Calculated properties

tetragonal PaF4 [P-421c] | r2SCAN | EFG Vzz (F) 6.26 ×10²¹ V/m² | EFG asymmetry (F) 0.01